Task: estimate the TASK result for C on Ga's site near the interface of Al2O3 on GaN(0001) (3.3 Å into the GaN from interface 1, the Ga face, (0001), of GaN against Al2O3) (remark: one site in one model; one charge is only metastable; the same calculation in HSE06 missed its lab check).
Answer: defect transition level (+2/+1) above E_V of GaN -0.19 eV

Task: estimate the DFT-r2SCAN result for O-vacancy defect near the interface between SiO₂ and GaN(11̄00) (4.5 Å into the amorphous SiO2 from interface 1, at a site bonded to 2 Si) (remark: one site in one model; not converged with the cell's size; the same calculation in HSE06 missed its lab check).
Answer: defect transition level (+2/0) above E_V of GaN 0.39 eV

Task: estimate the HISS result for O-vacancy defect near the interface between HfO₂ and GaN(0001) (4.7 Å into the amorphous HfO2 from interface 2, the N face, (000-1), of GaN against HfO2, at a site bonded to 3 Hf) (remark: one site in one model; a metastable level in HSE06; the same calculation in HSE06 missed its lab check).
Answer: defect transition level (+1/0) above E_V of GaN 3.69 eV

Q: What does DFT-r2SCAN give for Ga vacancy near the pseudomorphic Al₀.₂₅Ga₀.₇₅N/GaN(0001) interface (6.2 Å into the GaN from interface 1, the Ga face, (0001), of GaN against Al0.25Ga0.75N, at a site bonded to 4 N) (remark: one site in one model; the defect moves or rebonds away from this site; the same calculation in HSE06 missed its lab check)?
A: The defect transition level (+3/0) above E_V of GaN is 0.12 eV.

Q: What does DFT-HSE06 give for F on N's site with added H near the interface of Si3N4 on the polar faces of GaN (1.2 Å into the GaN from interface 1, the Ga face, (0001), of GaN against Si3N4) (remark: one site in one model; one charge is only metastable; includes a wider rearrangement of the stack; its rebonding leaves an atom further out short of a bond; this method missed its lab check)?
A: The defect transition level (+1/0) above E_V of GaN is 4.29 eV and the defect transition level (+1/-1) above E_V of GaN is 3.71 eV.

Q: What does DFT-HSE06 give for an Al-vacancy defect near the interface of pseudomorphically strained Al₀.₅Ga₀.₅N on GaN(0001) (1.0 Å into the Al0.5Ga0.5N from interface 2, the N face, (000-1), of GaN against Al0.5Ga0.5N, at a site bonded to 4 N) (remark: one site in one model; a metastable level; the defect moves or rebonds away from this site; a broken-symmetry spin state; this method missed its lab check)?
A: The defect transition level (+2/+1) above E_V of GaN is 0.67 eV, the E_CBM(GaN) − ε(+2/+1) is 2.54 eV, the defect transition level (+2/+1) above E_V of Al₀.₅Ga₀.₅N is 1.04 eV and the E_CBM(Al₀.₅Ga₀.₅N) − ε(+2/+1) is 3.11 eV.

Task: estimate the DFT-HSE06 result for N-vacancy defect near the interface between Al₂SiO₅ and GaN(0001) (1.5 Å into the GaN from interface 1, the Ga face, (0001), of GaN against Al2SiO5, at a site bonded to 4 Ga) (remark: one site in one model; a metastable level; the defect moves or rebonds away from this site; includes a wider rearrangement of the stack; not converged with the cell's size; this method missed its lab check).
Answer: defect transition level (+3/+2) above E_V of GaN 2.68 eV, E_CBM(GaN) − ε(+3/+2) 0.53 eV, ε(+3/+2) − E_VBM, a-Al₂SiO₅ 3.47 eV, E_C − E_t (+3/+2, a-Al₂SiO₅) 2.25 eV, defect transition level (+2/+1) above E_V of GaN 2.08 eV and E_CBM(GaN) − ε(+2/+1) 1.13 eV